Compound, Functional, Remark, Result, measured
orthorhombic Ag3AsS4(110) contacted by hexagonal PtSb(10-11), r2SCAN+rVV10 with HSE06 band edges, this method failed a lab check: a barrier's change between two metals on one substrate, electron injection barrier 0.581 eV; hole injection barrier 1.01 eV, -
"hexagonal MoS2(0001) contacted by hexagonal Zr(0001), fit 2", r2SCAN+rVV10 with HSE06 band edges, this method failed a lab check: a barrier's change between two metals on one substrate, electron injection barrier 0.669 eV; hole injection barrier 0.777 eV, -
CdS(0001)–Cu interface, r2SCAN with HSE06 band edges, this method failed a lab check: a barrier's change between two contacts on one III–V crystal; this method failed a lab check: a barrier's change between two nitrides or other such compounds on Si or Ge, electron injection barrier 0.361 eV; hole injection barrier 1.80 eV, "Cu on CdS: Schottky barrier for electrons 0.5 eV (300 K, n-type, highest reported value)"
zircon-type NbBO4(110) contacted by hexagonal Re(10-10), r2SCAN+rVV10 with HSE06 band edges, this method failed a lab check: a barrier's change between two metals on one substrate, electron injection barrier 0.463 eV; hole injection barrier 3.84 eV, -
orthorhombic AlGaN2(100) [wurtzite (11-20)] contacted by cubic CoSi2(110), r2SCAN+rVV10 with HSE06 band edges, this method failed a lab check: a barrier's change between two metals on one substrate, electron injection barrier 1.39 eV; hole injection barrier 3.00 eV, -
Tl(0001)/bismite-structured Bi2O3(−101) interface, r2SCAN+rVV10 with HSE06 band edges, -, electron injection barrier 1.23 eV, -
tetragonal MnF2(100) contacted by orthorhombic NbB(010), r2SCAN+rVV10 with HSE06 band edges, this method failed a lab check: a barrier's change between two metals on one substrate, electron injection barrier 2.20 eV; hole injection barrier 2.62 eV, -
Pd(111)/B-type pentoxide-structured Ta2O5(110) interface, r2SCAN+rVV10 with HSE06 band edges, -, electron injection barrier 2.37 eV, -
monoclinic LaTaO4(100) contacted by hexagonal Zr(0001), r2SCAN+rVV10 with HSE06 band edges, this method failed a lab check: a barrier's change between two metals on one substrate, electron injection barrier 0.295 eV; hole injection barrier 4.70 eV, -
amorphous Al2Ba2O5/4H-SiC insulator-semiconductor interface, r2SCAN with hybrid band edges, a learned potential made the glass; this method failed a lab check: barrier for electrons, electron barrier height 0.776 eV, -
cubic CdS(111)A contacted by hexagonal YCu5(0001), r2SCAN+rVV10 with HSE06 band edges, this method failed a lab check: a barrier's change between two metals on one substrate, electron injection barrier 0.390 eV; hole injection barrier 1.72 eV, -
single-layer ZrNCl in contact with Pt(111), r2SCAN+rVV10 with HSE06 band edges, "this method failed a lab check: a barrier's change between two contacts, against spectra", electron injection barrier 0.667 eV; hole injection barrier 2.21 eV, -
"tetragonal Cs2HgO2(110) contacted by 3C-Ag(100), fit 3", r2SCAN+rVV10 with HSE06 band edges, this method failed a lab check: a barrier's change between two metals on one substrate, electron injection barrier 1.09 eV; hole injection barrier 2.31 eV, -
wurtzite-derived Zn2PN3(100) contacted by orthorhombic ScGe(001), r2SCAN+rVV10 with HSE06 band edges, this method failed a lab check: a barrier's change between two metals on one substrate, electron injection barrier 2.11 eV; hole injection barrier 2.10 eV, -
Ir(001)/Sr-terminated orthorhombic perovskite-structured SrHfO3(010) interface, r2SCAN+rVV10 with HSE06 band edges, -, electron injection barrier 2.52 eV, -
rhombohedral Al4C3(0001) contacted by cubic PtAl(111), r2SCAN+rVV10 with HSE06 band edges, this method failed a lab check: a barrier's change between two metals on one substrate, electron injection barrier 1.07 eV; hole injection barrier 1.07 eV, -